Calculated properties

Calculations on CrMnFe2 (P4mm) with r²SCAN yield an imaginary dielectric function ε_2 (interband only) at 3 eV of 22 and an imaginary dielectric function ε_2 (interband only) at 5 eV of 8.2.

With r²SCAN, we obtain for BaMgPtGa2 (Imm2) an imaginary dielectric function ε_2 (interband only) at 3 eV of 9.8 and an imaginary dielectric function ε_2 (interband only) at 5 eV of 5.4.

Calculations on HfTiMoAl (F-43m) with r²SCAN yield an imaginary dielectric function ε_2 (interband only) at 3 eV of 21 and an imaginary dielectric function ε_2 (interband only) at 5 eV of 9.3.

With r²SCAN, we obtain for Ca5MgIn6 (Immm) an imaginary dielectric function ε_2 (interband only) at 3 eV of 9.3 and an imaginary dielectric function ε_2 (interband only) at 5 eV of 4.3.

With r²SCAN, we obtain for BaMgAg2 (R-3m) an imaginary dielectric function ε_2 (interband only) at 0.5 eV of 38, an imaginary dielectric function ε_2 (interband only) at 0.75 eV of 30, an imaginary dielectric function ε_2 (interband only) at 1 eV of 26, an imaginary dielectric function ε_2 (interband only) at 1.25 eV of 18, an imaginary dielectric function ε_2 (interband only) at 1.5 eV of 15 and an imaginary dielectric function ε_2 (interband only) at 2 eV of 6.2.

With r²SCAN, we obtain for TaNiGe (P4/nmm) an imaginary dielectric function ε_2 (interband only) at 0.5 eV of 56, an imaginary dielectric function ε_2 (interband only) at 0.75 eV of 44, an imaginary dielectric function ε_2 (interband only) at 1 eV of 25, an imaginary dielectric function ε_2 (interband only) at 1.25 eV of 23, an imaginary dielectric function ε_2 (interband only) at 1.5 eV of 24 and an imaginary dielectric function ε_2 (interband only) at 2 eV of 20.

With r²SCAN, we obtain for MgIn6Sn (P4/mmm) an imaginary dielectric function ε_2 (interband only) at 0.5 eV of 159, an imaginary dielectric function ε_2 (interband only) at 0.75 eV of 119, an imaginary dielectric function ε_2 (interband only) at 1 eV of 80, an imaginary dielectric function ε_2 (interband only) at 1.25 eV of 52, an imaginary dielectric function ε_2 (interband only) at 1.5 eV of 34 and an imaginary dielectric function ε_2 (interband only) at 2 eV of 16.

With r²SCAN, we obtain for FeCo3 (I4/mmm) an imaginary dielectric function ε_2 (interband only) at 3 eV of 14 and an imaginary dielectric function ε_2 (interband only) at 5 eV of 4.6.

Calculations on RhZn7 (Fm-3m) with r²SCAN yield an imaginary dielectric function ε_2 (interband only) at 3 eV of 19 and an imaginary dielectric function ε_2 (interband only) at 5 eV of 6.8.

Calculations on Ag4GaSn (Imma) with r²SCAN yield an imaginary dielectric function ε_2 (interband only) at 0.5 eV of 119, an imaginary dielectric function ε_2 (interband only) at 0.75 eV of 62, an imaginary dielectric function ε_2 (interband only) at 1 eV of 46, an imaginary dielectric function ε_2 (interband only) at 1.25 eV of 31, an imaginary dielectric function ε_2 (interband only) at 1.5 eV of 21 and an imaginary dielectric function ε_2 (interband only) at 2 eV of 19.

Calculations on Sr2MgIn3 (Fmmm) with r²SCAN yield an imaginary dielectric function ε_2 (interband only) at 0.5 eV of 100, an imaginary dielectric function ε_2 (interband only) at 0.75 eV of 30, an imaginary dielectric function ε_2 (interband only) at 1 eV of 17, an imaginary dielectric function ε_2 (interband only) at 1.25 eV of 25, an imaginary dielectric function ε_2 (interband only) at 1.5 eV of 26 and an imaginary dielectric function ε_2 (interband only) at 2 eV of 17.

Calculations on Ba2PtZn3Sn4 (P-4m2) with r²SCAN yield an imaginary dielectric function ε_2 (interband only) at 3 eV of 12 and an imaginary dielectric function ε_2 (interband only) at 5 eV of 7.3.

Calculations on Sc6SnSb5 (C2/m) with r²SCAN+rVV10 yield an imaginary dielectric function ε_2 (interband only) at 0.5 eV of 33, an imaginary dielectric function ε_2 (interband only) at 0.75 eV of 23, an imaginary dielectric function ε_2 (interband only) at 1 eV of 16, an imaginary dielectric function ε_2 (interband only) at 1.25 eV of 14, an imaginary dielectric function ε_2 (interband only) at 1.5 eV of 14 and an imaginary dielectric function ε_2 (interband only) at 2 eV of 14.

With r²SCAN, we obtain for YRhZn3 (P21/m) an imaginary dielectric function ε_2 (interband only) at 0.5 eV of 60, an imaginary dielectric function ε_2 (interband only) at 0.75 eV of 48, an imaginary dielectric function ε_2 (interband only) at 1 eV of 38, an imaginary dielectric function ε_2 (interband only) at 1.25 eV of 34, an imaginary dielectric function ε_2 (interband only) at 1.5 eV of 29 and an imaginary dielectric function ε_2 (interband only) at 2 eV of 22.

With r²SCAN+rVV10, we obtain for Ag2BiAsTe4 (P2/m) an imaginary dielectric function ε_2 (interband only) at 3 eV of 13 and an imaginary dielectric function ε_2 (interband only) at 5 eV of 1.6.

With r²SCAN, we obtain for Zr3Co2Ru (P4/mmm) an imaginary dielectric function ε_2 (interband only) at 0.5 eV of 46, an imaginary dielectric function ε_2 (interband only) at 0.75 eV of 25, an imaginary dielectric function ε_2 (interband only) at 1 eV of 21, an imaginary dielectric function ε_2 (interband only) at 1.25 eV of 19, an imaginary dielectric function ε_2 (interband only) at 1.5 eV of 18 and an imaginary dielectric function ε_2 (interband only) at 2 eV of 19.